First-principles data

RPBE on rescaled rev-vdW-DF2 geometries gives outward diffusion of O at the Mo/Si-terminated tetragonal MoSi2(110) surface (the most weakly bound atom of an adsorbed layer of 9.3 O atoms/nm² (5 per cell), with the others left on the surface, from its most stable site 2.15 to 4.3 Å deep to that up to 2.15 Å deep) (remark: not checked against measurements; the saddle leads to a state with a displaced host atom; not the effective barrier, as the route passes a lower minimum that would trap the atom) an ETS − EIS without zero-point energy of 0.32 eV.